Computed values

r2SCAN predicts that tetragonal Al$_{20}$Nb$_{10}$PaLa$_4$ [I4/m] has a crystallographic density D$_x$ of 5.57 g/cc, a signed distance to the hull of all other phases (positive above) of 59 meV atom⁻¹, an energy of cohesion of 4.91 eV per atom and a DOS at E$_F$ of 0.61 per eV per atom. r2SCAN+rVV10 predicts that tetragonal SnGa$_2$ZnAs$_4$ [I$\bar{4}$] has a modulus of elasticity in shear of 41 GPa and a Young's modulus (Y) of 104 GPa. r2SCAN+rVV10 gives tetragonal HgZrSiTe [P4/nmm] a formation energy per atom of -0.67 eV per atom. r2SCAN predicts that tetragonal Ba$_6$In$_2$O$_{10}$ [I4/m] has a crystallographic density D$_x$ of 5.86 g/cc, a signed distance to the hull of all other phases (positive above) of 19 meV atom⁻¹ and an energy of cohesion of 4.94 eV per atom. HSE06 predicts that inverse spinel magnesium gallate [Imma] has a computed smallest valence-to-conduction band separation at the same k-point of 4.53 eV and a computed band gap in the presence of spin-orbit coupling of 4.52 eV. r2SCAN gives orthorhombic InCdNaI$_2$Br$_2$ [Pnma] a formation energy per atom of -1.03 eV per atom. r2SCAN gives rhombohedral ZnRa$_2$TeO$_6$ [R$\bar{3}$m] a computed smallest valence-to-conduction band separation at the same k-point of 2.50 eV. r2SCAN gives triclinic IrY$_{14}$Li$_2$O$_{14}$I$_{18}$Cl [P$\bar{1}$] a formation energy per atom of -2.63 eV per atom. r2SCAN gives FeCo2Si3 [P212121] a formation energy per atom of -0.42 eV per atom. derived from r2SCAN, and from the RPA on the lowest face (on RPBE's orbitals, with r2SCAN's relaxation) predicts that CuAl3P2Se2 [P-4m2] has a Griffith fracture toughness K$_{Ic}$ from the RPA surface energy of 0.27 MPa √m. r2SCAN+rVV10 gives PbScInTeSe6 [C2] a computed smallest valence-to-conduction band separation at the same k-point of 0.96 eV. r2SCAN with independent particles and HSE06's gap, at 589 nm gives hexagonal NbZrBa$_2$O$_6$ [P$\bar{6}$m2] (gap: HSE06, wavelength: 589, thickness: 500) a n at 589 nm (for ħω < direct E$_g$) of 2.50 and a Δn at 589 nm (for hν < direct E$_g$) of 0.214.